TASK gives V_O + Cl near the interface of a-HfO2 on a-SiO2 (in the amorphous HfO2, 0.3 Å away from interface 1) (remark: one site in one model; shallow levels aren't counted) a stable charge state q at EF = EV (amorphous HfO2) of 1 e and a defect charge state with the Fermi level at the conduction band edge of amorphous HfO2 of -1 e.